Calculated properties

r²SCAN molecular dynamics run on H-terminated Si(111) with an additional 6.9 H per nm², recoil ejection of H from the surface, kick along the outward normal to the H atom, which has 1 H-Si bond to the surface and is outermost, 1.15 nm² cell at 0 K, one trajectory after a recoil of 4.243 eV finished: greatest force pulling the H back = 2.75 eV/Å, rise of the H at the greatest force = 0.97 Å, angle of its flight from the normal (as the H comes clear) = 82 degrees, kinetic energy of its lateral motion (as the H comes clear) = 0.22 eV, kinetic energy of the slab (as the H comes clear) = 0.09 eV, largest displacement in the slab (as the H comes clear) = 0.90 Å
r²SCAN molecular dynamics run on Ge(111) with one chemisorbed hydrogen atom on every atop site, recoil ejection of H from the surface, kick along the outward normal to the H atom, which has 1 H-Ge bond to the surface and is outermost, 1.25 nm² cell at 0 K, one trajectory after a recoil of 3.255 eV finished: greatest force pulling the H back = 2.66 eV/Å, rise of the H at the greatest force = 0.53 Å, angle of its flight from the normal (as the H comes clear) = 0 degrees, kinetic energy of its lateral motion (as the H comes clear) = 0.00 eV, kinetic energy of the slab (as the H comes clear) = 0.02 eV, largest displacement in the slab (as the H comes clear) = 0.03 Å